DFT results

Al2Si2O7 (space group P21/c), (10-1) surface / r2SCAN / surface energy 1.33 J/m²
Zn2GeSiP4 (space group I-4) / r2SCAN+rVV10 / bulk modulus 91 GPa
TaAlBa2O6 (space group P63/mmc) / HSE06 / calculated least direct gap 3.69 eV / calculated band gap with spin-orbit coupling 3.61 eV
Sc5ZrN4 (space group P63/mmc), neutral N vacancy / r2SCAN+rVV10 / change of the net moment by a vacancy 0.74 μB
NiPtSn2 (space group P-3m1) / r2SCAN / shear modulus 52 GPa / Young's modulus 138 GPa
α-NiS (space group P63/mmc) / r2SCAN / shear modulus 51 GPa / Young's modulus 133 GPa
Pt13Fe3 (space group Amm2) / r2SCAN / surface energy of the lowest termination of the easiest face 1.40 J/m² / work function of the lowest termination of the easiest face 5.55 eV / share of Pt in the easiest face as seen from above 100 %
orthorhombic GeSe, Vac(Se)[0] / r2SCAN+D4 / change of the net moment by a vacancy 0.00 μB
InPO4 (space group I41/amd) / DD-r2SCANH with spin-orbit coupling / excess of the least direct gap over the band gap by DD-r2SCANH 0.00 eV
TlLa11Mo12N36 (space group C2) / HSEsol / calculated band gap with spin-orbit coupling 2.56 eV / density 6.01 g/cm³ / energy above competing phases 94 meV/atom
Ti11NiO24 (space group Immm) / r2SCAN+U / bulk modulus 233 GPa
V2Ca4O9(001) (space group P-1), terminated at a different atomic plane / r2SCAN+U / surface energy 0.62 J/m²
Al2CsSbTe2 (space group P42/mmc) / HSE06+D3 / calculated band gap 1.68 eV
MoAgNa2Cl6 (space group P-31c), Vac(Ag)[0] / r2SCAN+rVV10 / change of the net moment by a vacancy 0.37 μB
InFe15GdSi15O48 (space group P1) / r2SCAN+U / formation energy -2.49 eV per atom
CdTi4As6O24 (space group R-3) / an optimally tuned hybrid (PBE-based, with a spin-orbit correction) / calculated excess of the least direct gap over the band gap, by the optimally tuned hybrid 0.00 eV
Sn2MgCa2Li2Te6 (space group R3m) / r2SCAN / density 4.64 g/cm³ / energy above competing phases 36 meV/atom / cohesive energy 3.32 eV/atom
LaOs4B4 (space group P42/n) / r2SCAN / calculated band gap 0.00 eV
Pt7Lu6Na(11-20) (space group R-3) / r2SCAN / work function 3.22 eV
Bi8Ni6Co2Zr2Y8CsTe4 (space group Pm) / r2SCAN+rVV10 / bulk modulus 46 GPa
AgMgPS4 (space group Pc) / r2SCAN+rVV10 / formation energy -0.65 eV per atom
PtBi2Se2 (space group P1) / r2SCAN / bulk modulus 39 GPa
In2NiLu(130) (space group Cmcm) / r2SCAN (remark: on (130), C next to Lu, H to Lu and Ni) / energy of CH4's fragments side by side in r2SCAN 0.46 eV
ThYSi2 (space group C2/c) / r2SCAN / bulk modulus 94 GPa